| compound | case | theory | remark | result |
|---|---|---|---|---|
| amorphous SiO2 with 4.1 OH per nm² | etch step (*O)Si(OH)3 + H2O(g) → *OH + Si(OH)4(g) (H2O breaking the last Si-O back bond, with a neighbouring group of the surface as the proton's relay; once the site has reacted with 2 H2O), at the Si that starts bonded to O at 1.62, O at 1.63, O at 1.63 and O at 1.63 Å, whose 1.63 Å bond breaks, 1.45 nm² cell | r2SCAN+rVV10 | not checked against measurements; one patch of a glass that a learned potential made; one site of one small amorphous model; the surface is metastable, as it has a lower form | initial-state adsorption energy E<sub>ad</sub> (negative for binding) -0.75 eV; E<sub>rxn</sub> (non-interacting products minus non-interacting reactants) 0.80 eV; reaction energy ΔE<sub>r</sub> (free reactants to adsorbed products, desorption excluded) -0.20 eV; E<sub>des</sub> of the gaseous product 0.99 eV |
| (111) surface of silicon with one H atop every top-layer Si atom | etch step (*Si)3SiF + HCl(g) → (*Si)2SiClF + *SiH (HCl breaking the Si-Si back bond), 1.15 nm² cell | RPBE//r2SCAN+rVV10 | not checked against measurements | binding energy of the reactant on the surface before reaction (negative if bound) -0.03 eV; reaction energy ΔE<sub>r</sub> from the isolated reactants to the product 0.46 eV |
| clean silicon (001) surface with a 2×1 reconstruction | reaction Ge2H6(g) → Ge2H5* + H* (dissociative adsorption) at neighbouring atoms of two dimers in one row (bare Ge and bare Ge), 2.36 nm² cell | RPBE//r2SCAN+rVV10 | not checked against measurements | pre-reaction adsorption energy, negative when bound -0.04 eV; overall reaction energy, from the separated reactants to the product -0.91 eV; ΔE<sub>rxn</sub> from the separated reactants to the product, at the most favourable site found -0.81 eV |